| Compound | Symmetry | Case | Method | Remark | Result |
|---|---|---|---|---|---|
| Pu-Pt-In compound Pu2Pt2In | P4/mbm | In-site Sn, substitution level 1/6 | MS-PBEl | not the ground state | density of states within about 0.4 eV of the Fermi level 2.629 states/eV per atom; spin polarisation near the Fermi level 79.40 %; net spin moment of the cell 61.74 μB; largest spin moment on one atom 5.049 μB |
| Hf-Mo-Cr compound HfMoCr4 | F-43m | - | HISS | - | density of states within about 0.4 eV of the Fermi level 0.524 states/eV per atom |
| W2Mo7Pt3 | Pm | neutral Pt-on-Mo antisite (site 1 of 4), 24-atom cell | DFT-PBEsol | - | density of states within about 0.4 eV of the Fermi level 0.771 states/eV per atom |
| Ti4SnC2Se | P-6m2 | neutral vacant C site, 32-atom supercell | HISS | - | density of states within about 0.4 eV of the Fermi level 0.393 states/eV per atom |
| Cu-Zn-Al compound Cu4Zn4Al | I4/mmm | Zn-site Au, substitution level 1/12 | SCAN+rVV10 | - | density of states within about 0.4 eV of the Fermi level 0.239 states/eV per atom |
| Ti-Ta-Co-Cu compound TiTaCo3Cu | R3m | Ti-site Sc, substitution level 1/4 | DFT-PBEsol | - | density of states within about 0.4 eV of the Fermi level 1.313 states/eV per atom |
| barium gallium silicide (Ba2Ga3Si) | P-6m2 | neutral Ba interstitial, 24-atom supercell | DFT (LDA) | - | density of states within about 0.4 eV of the Fermi level 0.471 states/eV per atom |
| Ta-Mo compound Ta3Mo5 | I4mm | neutral vacant Mo site (site 4 of 4), 32-atom supercell | DFT (r2SCAN) | - | density of states within about 0.4 eV of the Fermi level 0.636 states/eV per atom |